Simulation summary

[transition-state theory on HSE06-D3(BJ)//r2SCAN+rVV10] a-HfO2 with an OH site density of 6.7 sites/nm², reaction O-H* + GaCl3 → O-GaCl2* + HCl at a full inhibitor layer of aniline (bound by aniline + OH* → C6H6N* + H2O; 4.2 per nm²), in-plane cell area 1.19 nm², pressure of the gas 10 Pa (remark: not checked against measurements; one patch of a glass that a learned potential made; with estimated vibrations): common logarithm of the net per-site reaction rate in s⁻¹ at 150 °C, competition from other reactions ignored = -8.2, common logarithm of the net per-site reaction rate in s⁻¹ at 250 °C, competition from other reactions ignored = -6.8, common logarithm of the net per-site reaction rate in s⁻¹ at 350 °C, competition from other reactions ignored = -5.9
[transition-state theory on rev-vdW-DF2//r2SCAN+rVV10] bare (100) face of TiN, reaction [C5H7N2]* + Mo(CO)6 → [C5H7N2]Mo(CO)5* + CO at a full inhibitor layer of 1,3-dimethylimidazol-2-ylidene (bound by IMe → C5H7N2* + ½ H2; 3.4 per nm²), in-plane cell area 1.78 nm², pressure of the gas 10 Pa (remark: not checked against measurements; from a constrained structure, not a true saddle; its electronic state is in doubt; the adsorbed precursor is ionized, so this holds only at about one per cell; with estimated vibrations): log k (base 10, k in s⁻¹) for the surface reaction from the adsorbed state at 250 °C = -22.1
[optB88-vdW//r2SCAN+rVV10] bare Cu(111), reaction Ta(NMe2)5 → C10H29N5Ta* + H* (by C-H scission; Ta(NMe2)5 = pentakis(dimethylamido)tantalum) at a full inhibitor layer of aniline (bound by aniline → C6H6N* + ½ H2; 5.4 per nm²), less one molecule per cell,, 1.48 nm² cell (remark: not checked against measurements; from a constrained structure, not a true saddle): ETS relative to the separated reactants = 2.79 eV, Ea from the adsorbed state = 3.67 eV, ETS(inhibited) − ETS(uninhibited), each at its best site = 3.37 eV
[transition-state theory on optB88-vdW//r2SCAN+rVV10] a-SiO2 with an OH site density of 4.1 sites/nm², reaction O-H* + Ru(EtCp)2 → O-Ru(EtCp)* + EtCpH (Ru(EtCp)2 = bis(ethylcyclopentadienyl)ruthenium) at a full inhibitor layer of 1,3-dimethylimidazol-2-ylidene (bound by IMe + H* → C5H9N2*; 0.7 per nm²), in-plane cell area 1.45 nm², pressure of the gas 10 Pa (remark: not checked against measurements; one patch of a glass that a learned potential made; the product can fall back, so it assumes a further step that takes 1 s; the slab has a lower form; with estimated vibrations): common logarithm of the net per-site reaction rate in s⁻¹ at 250 °C, competition from other reactions ignored = -10.5, common logarithm of the net per-site reaction rate in s⁻¹ at 350 °C, competition from other reactions ignored = -8.8
[transition-state theory on rev-vdW-DF2//r2SCAN+rVV10] clean (10-10) surface of ruthenium, bis(ethylcyclopentadienyl)ruthenium adsorbed on a full inhibitor layer of (dimethylamino)trimethylsilane (bound by SiMe3(NMe2) → SiC5H14N* + ½ H2; 2.2 per nm²), less one molecule per cell,, in-plane cell area 0.92 nm², pressure of the gas 10 Pa (remark: not checked against measurements; crowded by its periodic images; its electronic state is in doubt; r2SCAN+rVV10's magnetism here may be an artefact; with estimated vibrations): log10 of the equilibrium fractional coverage of the molecular (non-dissociated) precursor state at 250 °C, ignoring its reactions = -4.2
[r2SCAN+rVV10] clean (110) surface of tungsten, reaction [C4H9S]* + WF6 → F* + [C4H9S]WF5* at a full inhibitor layer of butanethiol (bound by BuSH → C4H9S* + ½ H2; 6.1 per nm²), 1.48 nm² periodic slab model (remark: an inhibitor lifts off the surface, over an unknown barrier; includes a rearrangement of the surface): Bader charge of the reacting S atom at the transition state = -0.36 e, Bader charge of the reacting F atom at the transition state = -0.76 e